Computed values

* Cs2LiMnH6 (P-3): PBEsol+SOC maximum spin magnetic moment on a single atom 2.053 Bohr magnetons, magnitude of the largest atomic orbital magnetic moment 0.016 Bohr magnetons
* delafossite silver indium oxide, cadmium substituting for indium, sublattice concentration 1/7: DFT-r2SCAN maximum spin magnetic moment on a single atom 0.074 Bohr magnetons
* VNbO4 (I-4m2): DFT-HSE06 maximum spin magnetic moment on a single atom 1.661 Bohr magnetons
* CaCoF₄ (I4₁/a, No. 88), (001) face, 8.2 Å thin film: DFT (LDA) maximum spin magnetic moment on a single atom 2.726 Bohr magnetons
* CsNiI₃ (P6₃/mmc, No. 194), (101̄0) face, 20.5 Å thin film: DFT-PBEsol (remark: not the ground state) maximum spin magnetic moment on a single atom 1.235 Bohr magnetons
* Rb₄CuSi₂O₇ (P1̄, No. 2): r²SCAN+D4 maximum spin magnetic moment on a single atom 0.618 Bohr magnetons
* BaMnP2Se8 (P-3), (10-10) surface, 15.8 Å film: EV93 maximum spin magnetic moment on a single atom 3.211 Bohr magnetons
* Ni₄ZnO₅, (001)-oriented slab, ~7 Å thick ({110} of the parent cubic lattice), outermost Ni replaced by Co: DFT-HSE06 maximum spin magnetic moment on a single atom 2.595 Bohr magnetons
* C₃N (Cmmm, No. 65), neutral carbon vacancy (site 1 of 2), supercell of 32 atoms: r²SCAN+D3(BJ) (remark: doubtful: differences from other cells or methods may come from unequal k-meshes, smearings or other settings) maximum spin magnetic moment on a single atom 0.423 Bohr magnetons
* potassium manganese trichloride (P4/mbm, No. 127), (100) face, 10.3 Å thin film: DFT-HSE06 (remark: not the ground state) maximum spin magnetic moment on a single atom 4.604 Bohr magnetons
* silver iron oxide (C2/c, No. 15): MS-B86bl maximum spin magnetic moment on a single atom 0.993 Bohr magnetons
* CaCuW₂O₈ (P1̄, No. 2): DFT-r2SCAN maximum spin magnetic moment on a single atom 0.682 Bohr magnetons
* TiVO₄ (Imm2, No. 44), (010) face, 9.4 Å thin film: DFT-r2SCAN maximum spin magnetic moment on a single atom 0.984 Bohr magnetons
* RaBiO₂I (Cmcm, No. 63), selenium substituting for iodine, sublattice concentration 1/8: DFT-HSE06 (remark: doubtful: two programs disagree under PBEsol) maximum spin magnetic moment on a single atom 0.817 Bohr magnetons
* Mg2VBr6 (C2/m), sheet, 1 layer: rev-vdW-DF2 maximum spin magnetic moment on a single atom 2.618 Bohr magnetons
* FePd₂O₆ (P3̄1m, No. 162), ultrathin sheet, 3-layer slab: LDA+U maximum spin magnetic moment on a single atom 2.005 Bohr magnetons
* WV2O6 (P42/mnm), (001) surface, 8.6 Å film: DFT-HSE06 maximum spin magnetic moment on a single atom 1.579 Bohr magnetons
* Al₄P₃As (Amm2, No. 38), neutral phosphorus vacancy (site 1 of 4), supercell of 32 atoms: r²SCAN+D4 maximum spin magnetic moment on a single atom 0.069 Bohr magnetons
* NaMn3O6 (C2/m), (010) surface, 8.4 Å film: SOGGA maximum spin magnetic moment on a single atom 3.522 Bohr magnetons
* Gd2OS2 (P21/c): HISS maximum spin magnetic moment on a single atom 6.934 Bohr magnetons
* Sr₃TiCr₂O₉ (P3m1, No. 156): HISS maximum spin magnetic moment on a single atom 1.741 Bohr magnetons
* RbGeSbBr₆ (P312, No. 149), neutral lithium interstitial, supercell of 27 atoms: r²SCAN+D3(BJ)-ATM (remark: doubtful: the cell's symmetry or starting geometry may have kept it from a lower structure) maximum spin magnetic moment on a single atom 0.459 Bohr magnetons
* Cs₂KCrBr₆ (Fm3̄m, No. 225), (110) face, 11.8 Å thin film: DFT-r2SCAN maximum spin magnetic moment on a single atom 2.955 Bohr magnetons
* Cr2Ag2SbS6 (C2/m), (010) surface, 5.4 Å film: HISS maximum spin magnetic moment on a single atom 2.889 Bohr magnetons